DFT (PBEsol) predicts that GaAlNAs (#156) has a volume per atom of 16.1 Å3/atom.
r2SCAN meta-GGA gives Pb8S7Se (P2/m) (-0.75% biaxial strain in the (001) plane) a first-shell S bond distance (max.) of 3.007 angstrom and a relative change in the (001) interplanar spacing of 0.765 %.